formula; case; method; remark; result
bare Mo(110); "reaction C11H19O2* + H2 → Hthd + H* at a full inhibitor layer of 2,2,6,6-tetramethyl-3,5-heptanedione (enol) (bound by Hthd → C11H19O2* + ½ H2; 1.3 per nm²), 1.54 nm² cell"; RPBE//r2SCAN+rVV10; r2SCAN+rVV10 missed its lab check on layers' densities and losses; "reaction energy (from the separated reactants to the adsorbed products) 0.51 eV; reaction energy (from the separated reactants to the separated products) -0.18 eV; desorption energy of the gaseous product -0.69 eV"
a-SiO2 with a surface OH coverage of 4.1 per nm²; reaction O-H* + Y(MeCp)3 → O-Y(MeCp)2* + MeCpH (Y(MeCp)3 = tris(methylcyclopentadienyl)yttrium), 1.45 nm² cell, gas at 10 Pa; transition-state theory on ωB97M-V//r2SCAN+rVV10; "r2SCAN+rVV10 missed its lab check on sticking probabilities; one patch of a glass that a learned potential made; the slab has a lower form"; "log10 of the net rate per site in s⁻¹, ignoring competing reactions (150 °C) 4.1; log10 of the net rate per site in s⁻¹, ignoring competing reactions (250 °C) 4.0; log10 of the net rate per site in s⁻¹, ignoring competing reactions (350 °C) 3.3; log10 of the net rate per site in s⁻¹, ignoring competing reactions (450 °C) 2.6"
clean Ru(0001); "bis(cyclopentadienyl)cobalt adsorbed on a full inhibitor layer of acetic acid (bound by AcOH → C2H3O2* + ½ H2; 7.6 per nm²), less one molecule per cell,, 1.57 nm² cell"; r2SCAN+rVV10; -; "shortest distance from the molecule's H to an inhibitor's H 2.08 Å; height of the precursor's Co above the undisturbed layer's top heavy atom 2.9 Å; net Bader charge of the adsorbed molecule 0.09 e"
bare TiN(100) slab; "reaction [CH3S]* + MoO2Cl2 → Cl* + [CH3S]MoO2Cl at a full inhibitor layer of methanethiol (bound by MeSH → CH3S* + ½ H2; 6.2 per nm²), 1.78 nm² cell"; optB88-vdW//r2SCAN+rVV10; "not checked against measurements; other bonds change too"; "reaction energy (from the separated reactants to the adsorbed products) -0.51 eV; reaction energy (from the separated reactants to the separated products) 0.23 eV"
a-MoO3 surface (4.1 OH nm⁻²) representing the native oxide of molybdenum; "reaction C4H12NOSi* + H2O → C4H13NOSi + OH* at a full inhibitor layer of bis(dimethylamino)dimethylsilane (bound by SiMe2(NMe2)2 + H* → SiC4H12N* + C2H7N; 2.0 per nm²), 1.46 nm² cell, gas at 10 Pa"; transition-state theory on HSE06-D3(BJ)//r2SCAN+rVV10; "r2SCAN+rVV10 missed its lab check on layers' densities and losses; from a constrained structure, not a true saddle; one patch of a glass that a learned potential made; with estimated vibrations"; log10 of the rate constant of the reaction from the adsorbed state in s⁻¹ (250 °C) -2.5
amorphous Si3N4 surface with 4.3 NH2 nm⁻² and 4.3 NH nm⁻²; "reaction N-H* + Hf(NMe2)4 → N-Hf(NMe2)3* + HNMe2 (Hf(NMe2)4 = tetrakis(dimethylamido)hafnium) at a full inhibitor layer of octylphosphonic acid (bound by OctPO3H2 + NH2* → PC8H18O3* + NH3; 4.3 per nm²), 1.16 nm² cell, gas at 10 Pa"; transition-state theory on optB88-vdW//r2SCAN+rVV10; "not checked against measurements; from a constrained structure, not a true saddle; its edge-sharing tetrahedra may be unusually reactive; one patch of a glass that a learned potential made; other bonds change too; the final products' energy is unknown; the slab has a lower form; with estimated vibrations"; "log10 of the net rate per site in s⁻¹, ignoring competing reactions (150 °C) -149.6; log10 of the net rate per site in s⁻¹, ignoring competing reactions (250 °C) -122.3; log10 of the net rate per site in s⁻¹, ignoring competing reactions (350 °C) -103.7"
amorphous Al2O3 with adsorbed O-Mo(PhEt)(PhEt·H)* (OH density 7.2 per nm²) from the addition of bis(ethylbenzene)molybdenum to O-H* with no gas-phase byproduct; H2 adsorbed, 2.22 nm² cell; optB88-vdW//r2SCAN+rVV10; "not checked against measurements; one patch of a glass that a learned potential made; the slab has a lower form"; molecular adsorption energy (negative if bound) -0.08 eV
amorphous WO3 with 4.1 OH per nm² (a model of tungsten's native oxide); "MoCl5 adsorbed on a full inhibitor layer of trimethoxy(propyl)silane (bound by Si(nPr)(OMe)3 + H* → SiC5H13O2* + CH4O; 2.0 per nm²), 1.46 nm² cell, gas at 10 Pa"; transition-state theory on r2SCAN+rVV10; "not checked against measurements; one patch of a glass that a learned potential made; with estimated vibrations"; log10 of the equilibrium fractional coverage by the intact molecule, ignoring reactions (400 °C) -9.4
hydroxylated rutile SnO2(110) surface, terminal OH density 4.7 nm⁻² and bridging OH density 4.7 nm⁻²; "tetrakis(dimethylamido)hafnium adsorbed on a full inhibitor layer of (dimethylamino)trimethylsilane (bound by SiMe3(NMe2) + H* → SiC3H9* + C2H7N; 2.3 per nm²), 1.29 nm² cell"; rev-vdW-DF2//r2SCAN+rVV10; "not checked against measurements; sensitive to the slab's thickness"; molecular adsorption energy (negative if bound) -0.56 eV
a-TiO2 with a surface OH coverage of 4.1 per nm²; inhibitor layer of trimethoxy(propyl)silane (bound by Si(nPr)(OMe)3 + H* → SiC5H13O2* + CH4O), 1.46 nm² cell; optB88-vdW//r2SCAN+rVV10; "r2SCAN+rVV10 missed its lab check on layers' densities and losses; one patch of a glass that a learned potential made; sensitive to the site"; saturation coverage (until sites run out or further molecules gain over 0.9 eV less than the first) 2.7 molecules per nm²
amorphous HfO2 with 6.7 OH per nm²; "reaction O-H* + HfCl4 → O-HfCl3* + HCl at a full inhibitor layer of benzoic acid (bound by PhCOOH + OH* → C7H5O2* + H2O; 5.0 per nm²), 1.19 nm² cell"; r2SCAN+rVV10; "not checked against measurements; from a constrained structure, not a true saddle; one patch of a glass that a learned potential made"; "transition-state energy (relative to the separated reactants) 3.46 eV; activation barrier (from the adsorbed state) 3.89 eV; shift of the transition-state energy by the inhibitor (inhibited less uninhibited surface, each at its best site) 5.11 eV"
clean Cu(111); "reaction RuCpEt(CO)2 → Ru(C5H5)Et(CO)* + CO* (RuCpEt(CO)2 = dicarbonyl(cyclopentadienyl)(ethyl)ruthenium) at a full inhibitor layer of aniline (bound by aniline → C6H6N* + ½ H2; 5.4 per nm²), less one molecule per cell,, 1.48 nm² cell, gas at 10 Pa"; transition-state theory on r2SCAN+rVV10; "not checked against measurements; a lower path may exist; a surface atom is drawn up, over an unknown barrier; from a constrained structure, not a true saddle; the inhibitors move aside, over an unknown barrier; with estimated vibrations"; "Arrhenius activation energy of the reaction from the adsorbed state (250 °C) 3.42 eV; log10 of the prefactor of the reaction from the adsorbed state in s⁻¹ (250 °C) 12.2; log10 of the rate constant of the reaction from the adsorbed state in s⁻¹ (250 °C) -20.8; log10 of the reaction probability per collision (250 °C) -34.3"
clean W(110); "dicarbonyl(methylcyclopentadienyl)(nitrosyl)molybdenum adsorbed on a full inhibitor layer of aniline (bound by aniline → C6H6N* + ½ H2; 2.7 per nm²), less one molecule per cell,, 1.48 nm² cell, gas at 10 Pa"; transition-state theory on optB88-vdW//r2SCAN+rVV10; "not checked against measurements; with estimated vibrations"; log10 of the equilibrium fractional coverage by the intact molecule, ignoring reactions (250 °C) -6.5
a-InGaZnO4 with a surface OH coverage of 6.9 per nm²; reaction O-H* + Hf(MeCp)2Me(OMe) → O-Hf(MeCp)2Me* + MeOH (Hf(MeCp)2Me(OMe) = methoxo(methyl)bis(methylcyclopentadienyl)hafnium), 1.16 nm² cell; r2SCAN+rVV10; "this method missed its lab check on barriers; one patch of a glass that a learned potential made; the slab has a lower form"; "activation barrier (from the adsorbed state) 0.62 eV; transition-state energy (relative to the separated reactants) -1.03 eV"
bare Ta(110); tetrakis(dimethylamido)hafnium adsorbed, 1.23 nm² cell, gas at 10 Pa; transition-state theory on rev-vdW-DF2//r2SCAN+rVV10; this method missed its lab check on desorption; log10 of the equilibrium fractional coverage by the intact molecule, ignoring reactions (250 °C) 0.0
native oxide of Co metal (wurtzite CoO(0001) model, 5.7 bridging OH groups per nm²); "reaction Ru(tmm)(CO)3 → Ru(tmm)(CO)2* + CO (Ru(tmm)(CO)3 = tricarbonyl(trimethylenemethane)ruthenium) at a full inhibitor layer of ethanol (bound by EtOH + OH* → C2H5O* + H2O; 5.7 per nm²), less one molecule per cell,, 1.40 nm² cell"; r2SCAN+rVV10; "not checked against measurements; from a constrained structure, not a true saddle"; "transition-state energy (relative to the separated reactants) 2.15 eV; activation barrier (from the adsorbed state) 2.57 eV; shift of the transition-state energy by the inhibitor (inhibited less uninhibited surface, each at its best site) 1.46 eV"
clean Pt(111); "reaction [C4H9S]* + MoCl5 → Cl* + [C4H9S]MoCl4 at a full inhibitor layer of butanethiol (bound by BuSH → C4H9S* + ½ H2; 5.4 per nm²), less one molecule per cell,, 1.67 nm² cell, gas at 10 Pa"; transition-state theory on rev-vdW-DF2//r2SCAN+rVV10; "not checked against measurements; a lower path may exist; from a constrained structure, not a true saddle; the products lie above the transition state; the top may be a constrained point on the way into the layer; with estimated vibrations"; "Arrhenius activation energy of the reaction from the adsorbed state (400 °C) 0.51 eV; log10 of the rate constant of the reaction from the adsorbed state in s⁻¹ (400 °C) 9.7; log10 of the reaction probability per collision (400 °C) -3.2"
Si(100)-(2×1) with one Si–NH2 and one Si–H per dimer and all Si–NH2 sites along the same edge of the row; reaction Mo(CO)6 → Mo(CO)5* + CO, 1.18 nm² cell, gas at 10 Pa; transition-state theory on r2SCAN+rVV10; this method missed its lab check on sticking probabilities; "Arrhenius activation energy of the reaction from the adsorbed state (250 °C) 1.34 eV; log10 of the prefactor of the reaction from the adsorbed state in s⁻¹ (250 °C) 13.0; log10 of the rate constant of the reaction from the adsorbed state in s⁻¹ (250 °C) 0.1; log10 of the reverse rate constant in s⁻¹ (250 °C) 5.3; log10 of the reaction probability per collision (250 °C) -13.3"
clean Co(0001); "MoO2Cl2 adsorbed on a full inhibitor layer of trimethoxy(propyl)silane (bound by Si(nPr)(OMe)3 → SiC6H15O3* + ½ H2; 1.4 per nm²), less one molecule per cell,, 1.47 nm² cell"; r2SCAN+rVV10; -; "shortest distance from the molecule's O to the surface's Co 2.01 Å; shortest distance from the molecule's Mo to the surface's Co 2.40 Å; height of the precursor's Mo above the undisturbed layer's top heavy atom -1.8 Å; net Bader charge of the adsorbed molecule -1.31 e"
OH-terminated hexagonal La2O3(0001) at a coverage of 10.0 OH nm⁻²; "reaction Ru(dmbd)(CO)3 → RuC9H10O3* (in which the surface's O-H bond parts; Ru(dmbd)(CO)3 = tricarbonyl(2,3-dimethylbutadiene)ruthenium), 1.20 nm² cell"; ωB97M-V//r2SCAN+rVV10; "not checked against measurements; the slab has a lower form; the surface has many forms, and lower ones may exist"; reaction energy (from the separated reactants to the adsorbed products) -1.03 eV
bare cubic TaN(100), distorted; 3-hexyne adsorbed, 1.54 nm² cell; r2SCAN+rVV10; "not checked against measurements; a structure isn't fully relaxed; the ideal slab's distortion is peculiar to this cell"; molecular adsorption energy (negative if bound) -2.47 eV
bare cubic TaN(100), distorted versus amorphous Si3N4 with 4.3 NH2 and 4.3 NH per nm²; initial uptake of bis(acetylacetonato)dioxomolybdenum with no inhibitor, precursor at 10 Pa; transition-state theory on optB88-vdW//r2SCAN+rVV10 (no better than guessing on published processes); "r2SCAN+rVV10 missed its lab check on sticking probabilities; first steps on ideal surfaces, not a film's selectivity; one patch of a glass that a learned potential made; the slab has a lower form; this approach missed its lab check on selectivity; uptake on Si3N4 may be too low; uptake on TaN(100) may be too high"; "log10 of the uptake rate on TaN(100) over that on Si3N4 (150 °C) 0.1; log10 of the uptake rate on TaN(100) over that on Si3N4 (250 °C) 0.8; log10 of the uptake rate on TaN(100) over that on Si3N4 (350 °C) 1.7"
hydroxylated monoclinic ZrO2(-111), with 4.5 bridging OH per nm²; "reaction MoCl5 → MoCl4* + Cl* at a full inhibitor layer of trimethoxy(propyl)silane (bound by Si(nPr)(OMe)3 + H* → SiC5H13O2* + CH4O; 2.3 per nm²), less one molecule per cell,, 1.33 nm² cell, gas at 10 Pa"; transition-state theory on rev-vdW-DF2//r2SCAN+rVV10; "not checked against measurements; from a constrained structure, not a true saddle; in the adsorbed product the ligand only bridges to the surface; no saddle was found; other bonds change too; with estimated vibrations"; "log10 of the net rate per site in s⁻¹, ignoring competing reactions (250 °C) 4.1; log10 of the net rate per site in s⁻¹, ignoring competing reactions (400 °C) 4.1; log10 of the net rate per site in s⁻¹, ignoring competing reactions (550 °C) 2.2"
bare NiAl(110) slab; "reaction Ru(EtCp)2 → C14H17Ru* + H* (by C-H scission; Ru(EtCp)2 = bis(ethylcyclopentadienyl)ruthenium), 0.92 nm² cell"; RPBE//r2SCAN+rVV10; "r2SCAN+rVV10 missed its lab check on barriers; crowded by its periodic images"; "activation barrier (from the adsorbed state) 1.25 eV; transition-state energy (relative to the separated reactants) 1.64 eV"
AlN(0001), with NH2 on three in four of the top Al atoms and NH3 on the rest, carrying the product of Mo(cht)(CO)3 → Mo(cht)(CO)2* + CO; reaction Mo(cht)(CO)2* + H2 → Mo(cht)(CO)(H2)* + CO, 1.00 nm² cell, gas at 10 Pa; transition-state theory on optB88-vdW//r2SCAN+rVV10; "not checked against measurements; the ligand could probably leave far faster unaided; the polar slab has an unscreened field; with estimated vibrations"; log10 of the rate constant of the reaction from the adsorbed state in s⁻¹ (250 °C) -7.9